compound	system	theory	As displacement from the ideal lattice site [angstrom]
alpha-Al2O3	As atom occupying an O lattice site (As(O)), neutral charge state with 1 unpaired electron	DFT (r2SCAN)	0.20